According to HSE06@PBE, TeO2 [P43212] has a calculated bandgap energy of 3.99 eV. In experiments on it, the optical gap is 3.75 eV (α).
According to PBEsol, Cd2ZnN2 [I4/mmm] (+1.5% uniaxial strain along [110]) has a calculated bandgap energy of 0.00 eV.
At the TPSS level, B2 ScRu [Pm-3m] (at 12 GPa) shows a calculated bandgap energy of 0.00 eV.
According to PBE+D3(BJ), SnSiGe8C2 [Cm] (+1.6% biaxial strain in the (010) plane, other dimensions held) has a calculated bandgap energy of 0.00 eV.
At the WC level, AgCu2Al [F-43m, #216] (at 1.5 gigapascals) shows a calculated bandgap energy of 0.00 eV.
According to HSE06@PBE, t-zirconium(IV) oxide (uniaxially strained by +1% along [001]) has a calculated bandgap energy of 6.14 eV. Measurements on unstrained ZrO2 (tetragonal, P42/nmc) find a band gap of 5.8 eV.
At the PBE+D3(BJ) level, PNbS4 [P-6m2, #187] shows a calculated bandgap energy of 0.00 eV.
At the PBEsol0 level, ordered In0.5Ga0.5As [Pmn21, #31] shows a calculated bandgap energy of 1.21 eV. In experiments on In0.5Ga0.5As (alloy, F-43m), the band gap is 0.81 eV.